ZrO2 (Pca21), Hf on Zr's site by hybrid DFT (HSE06) (remark: this charge state isn't settled) -> r_min(Hf–O), charge state q = +2 2.00 angstrom, off-center displacement of Hf (charge state +2) 0.30 angstrom